Simulation summary

[r²SCAN+D3(BJ)] Mo3ReS8 (space group Pmm2): longest distance from Re to its first shell of neighbours = 2.401 Å
[DFT-r2SCAN] Re₃B (space group Cmcm, #63): longest distance from Re to its first shell of neighbours = 2.245 Å
[PBE+D3(BJ)] TiMo2ReS8 (space group Pmm2): longest distance from Re to its first shell of neighbours = 2.392 Å